Simulation summary

1. zinc blende indium(III) phosphide, vacancy on the P sublattice next to a substitutional N impurity at the P site, charge +3, Cs symmetry, local vibrational mode: the highest of 3, mainly a stretch of In-N: DFT (r2SCAN) fraction of the mode's kinetic energy localized on the defect's N atom 0.94, modal KE fraction (In neighbour, 2.16 Å from defect N) 0.04, angle between ⟨111⟩ and the displacement of the defect N atom 23 deg
2. corundum (aluminum oxide), native O interstitial next to a substitutional La impurity at the Al site, charge +1, C1 symmetry, local vibrational mode: the only one, mainly a stretch of O-O: DFT (r2SCAN) fraction of the mode's kinetic energy localized on the defect's O atom 0.49, fraction of the mode's kinetic energy on one O atom 1.35 Å from the defect O atom 0.47, angle of the mode eigenvector to the crystallographic c axis at the defect's oxygen atom 77 deg
3. wurtzite zinc(II) oxide, interstitial H, charge +1, C3v symmetry, local vibrational mode: the 2nd highest of 3, a bend or wag of H across its bond to O, 2-fold degenerate: DFT (r2SCAN) fraction of the mode's kinetic energy localized on the defect's H atom 0.67, modal KE fraction (O neighbour, 0.97 Å from defect H) 0.13
4. 4H-silicon carbide, native C interstitial next to a native C interstitial, 4H polytype, charge 0, Cs symmetry, local vibrational mode: the 7th highest of 7, mostly of atoms other than the defect's C and C, in a phonon gap: DFT (r2SCAN) E_kin(atom)/E_kin(mode) for the other of the two C atoms in the defect 0.03
5. monoclinic hafnia, substitutional B impurity at the Hf site, charge 0, C1 symmetry, local vibrational mode: the 3rd highest of 3, mostly of atoms other than the defect's B: DFT (r2SCAN) modal KE fraction (O neighbour, 1.40 Å from defect B) 0.37, modal KE fraction (O neighbour, 1.38 Å from defect B) 0.33, modal KE fraction (O neighbour, 1.36 Å from defect B) 0.27, fraction of the mode's kinetic energy localized on the defect's B atom 0.02
6. diamond cubic silicon, interstitial B, charge +1, C3v symmetry, local vibrational mode: the only one: DFT (r2SCAN) fraction of the mode's kinetic energy localized on the defect's B atom 0.85, kinetic energy fraction of the mode localized on a Si neighbor at 2.02 Å from the defect B 0.10, kinetic energy fraction of the mode localized on a Si neighbor at 2.10 Å from the defect B 0.05, angle between ⟨111⟩ and the displacement of the defect B atom 0 deg
7. bixbyite In2O3 (space group Ia-3), Ga on In's site next to interstitial O, charge 0, C1 symmetry, local vibrational mode: the only one, mainly a stretch of O-O: DFT (r2SCAN) fraction of the mode's kinetic energy localized on the defect's O atom 0.51, fraction of the mode's kinetic energy on one O atom 1.49 Å from the defect O atom 0.48, angle between ⟨111⟩ and the displacement of the defect O atom 16 deg
8. beta-silicon nitride, substitutional P impurity at the Si site next to a substitutional C impurity at the Si site, charge +1, Cs symmetry, local vibrational mode: the 3rd highest of 5: DFT (r2SCAN) fraction of the mode's kinetic energy localized on the defect's C atom 0.59, fraction of the mode's kinetic energy on an N atom 1.41 Å from the defect's C (larger fraction of 2 such atoms) 0.10, fractional contribution to the mode's kinetic energy from the smaller contributor of 2 nitrogen atoms 1.41 Å from the defect's carbon 0.09, modal KE fraction (N neighbour, 1.38 Å from defect C) 0.04, angle of the mode eigenvector to the crystallographic c axis at the defect's carbon atom 1 deg